Calculated properties

Calculations on trigonal AgAlSe₂ in P3m1 with SCAN (remark: doubtful: the cells may differ in a second way, such as a distortion that only some of them made, so their differences needn't come from the stated change) yield a calculated Eg of 1.37 eV. As measured, AgAlSe2 (chalcopyrite, I-42d) has a band gap of 2.55 eV.
Calculations on monoclinic RhSi₂Ti₂ in C2/m with r2SCAN yield a V/N of 14.8 Å³ per atom.